When a Ga atom (bonded to 4 O at 1.78 to 1.90 Å) in low-density a-InGaZnO4 (ρ = 5.53 g/cm³) (defect-free, quenched sample 7) is calculated with r²SCAN (remark: such values missed their lab check; a learned potential made the glass), the quadrupole interaction constant C_Q of the ⁷¹Ga nucleus is -15.4 MHz and the quadrupole asymmetry parameter η is 0.49.